Computed values

| Crystal | System | Functional | Remark | log10 of the elementary-step rate per free surface site in s⁻¹ from the gas at p = 1 Torr and T = 250 °C | log10 of the elementary-step rate per free surface site in s⁻¹ from the gas at p = 1 Torr and T = 600 °C |
|---|---|---|---|---|---|
| β-Si₃N₄(0001) slab capped with 6.0 NH₂/nm² and 6.0 NH/nm² | etch step (*N)2SnF2 + HCl(g) → (*N)SnClF2 + *NH (HCl breaking the Sn-N back bond; once the site has reacted with 1 HF; Sn in place of the reacting Si atom; the site also has a dative bond to *NH2), 1.50 nm² cell | transition-state theory on rev-vdW-DF2//r2SCAN+rVV10 | r2SCAN+rVV10 missed its lab check on barriers; a higher saddle may lie on the way | -16.8 | -9.3 |